Q: What does DFT (PBE) give for Sr2BrClF2 in Pmma?
A: The density is 4.22 g/cm3, the decomposition energy (negative if stable) is 7 meV per atom and the cohesive energy is 4.55 eV atom⁻¹.